First-principles data

[r²SCAN+rVV10] scandium-doped GaN, hexagonal BN-like polymorph with planarity enforced, 50% cation-site doping, clamped to the wurtzite phase's (0001) plane at -3% biaxial strain, one quasi-random Ga24Sc24N48 cell: volume per cation site = 22.74 Å³, c/a ratio = 1.486, mean in-plane stress (positive if tensile) = -33.2 GPa